Simulation summary

Within DFT-PBE, Sn2SSe [P4/mmm, no. 123] (-1.6% uniaxial strain parallel to [100]) is found to have a lowest zone-center optical phonon frequency (negative if imaginary) of -95.39 cm⁻¹.
CrB-type CaSi (at p = 6 GPa) was studied in DFT-PBEsol, where its lowest zone-center optical phonon frequency (negative if imaginary) equals 168.7 cm⁻¹.
Al2Ru [Fm-3m] (on the lattice of Al2Cu) was studied in DFT (LDA), where its lowest zone-center optical phonon frequency (negative if imaginary) equals 302.1 cm⁻¹.
MgGeN2 [P3m1, no. 156] (at p = 4 GPa) was studied in PET-OMat-S (machine-learned potential), where its lowest zone-center optical phonon frequency (negative if imaginary) equals 141.1 cm⁻¹.
Within SevenNet-l3i5 (machine-learned potential), NbZr3O8 [Pmmm, no. 47] is found to have a lowest zone-center optical phonon frequency (negative if imaginary) of -209.7 cm⁻¹.
NbV2IrO8 [C2/m, no. 12] was studied in PET-OMat-S (machine-learned potential), where its lowest zone-center optical phonon frequency (negative if imaginary) equals -196.8 cm⁻¹.
CaH2 [Fm-3m] was studied in DFT-PBEsol, where its lowest zone-center optical phonon frequency (negative if imaginary) equals 694.8 cm⁻¹.
Within MACE-MPA-0 (machine-learned potential), ε-CoSi (+2% [001] uniaxial strain, lateral dimensions fixed) is found to have a lowest zone-center optical phonon frequency (negative if imaginary) of 159.3 cm⁻¹.
Within DFT-PBE, SnGeSi6 [P-42m] (+0.75% uniaxial strain along [110]) is found to have a lowest zone-center optical phonon frequency (negative if imaginary) of 84.22 cm⁻¹.
Within PBE+D3(BJ), Zn2SbI [P3m1, no. 156] (constrained to the Zn2AsI lattice) is found to have a lowest zone-center optical phonon frequency (negative if imaginary) of 17.99 cm⁻¹.
In2AlPSb2 [P3m1] (on the lattice of In2GaPSb2) was studied in PET-OMAD-S (machine-learned potential), where its lowest zone-center optical phonon frequency (negative if imaginary) equals 36.86 cm⁻¹.
C15 Pd2Ca [Fd-3m, no. 227] was studied in DFT-PBE, where its lowest zone-center optical phonon frequency (negative if imaginary) equals 72.06 cm⁻¹.